Simulation summary

We ran PBEsol on HSE06 geometries on substitutional zinc on the titanium site (ZnTi) in rutile titania [P4_2/mnm] (charge -1, spin 1/2, about Cs symmetry, nucleus: O with 3 Ti at 1.93 to 2.00 Å, 2.72 Å from the atom with the most spin, mean of 2 alike) (remark: this charge is never the stable one) and found that its ¹⁷O Fermi contact term is -5.04 MHz, its A_dip(¹⁷O) (A∥ = A_iso + 2A_dip) is -7.33 MHz, its ¹⁷O nuclear quadrupole coupling e²Qq/h is 1.04 MHz and its Voronoi atomic spin population ρ is 0.046 electrons.
We ran ωB97M-V//ωB97X-D3(BJ) on the gas-phase dissociative ionization e⁻ + Fe(CO)4(PF3) → Fe(CO)3(PF3)⁺ + CO + 2 e⁻ (remark: not checked against measurements; far from the other functionals; the double hybrid and the other functionals disagree; a ground state's spin is unsure) and found that its E_th (thermochemical, 0 K) is 8.50 eV.
We ran r²SCAN+rVV10 on AlMe2(OiPr) adsorbed on bare hexagonal La2O3(0001) (molecular adsorbate, areal density 0.83 nm⁻²) and found that its total Bader charge summed over the adsorbate atoms, net of nuclear charge is 0.02 e and its adsorbate-induced shift of the vacuum level is 0.16 eV.
When a Zn atom (bonded to 4 O at 1.94 to 1.99 Å) (the higher in coupling of 2 such) in a-In–Ga–Zn–O with cation ratio In:Ga:Zn = 5:1:6 (defect-free, melt-quenched sample 7) is calculated with HSE06 on r²SCAN geometries (remark: such values missed their lab check; a learned potential made the glass), the QCC C_Q for Zn-67 is 20.7 MHz.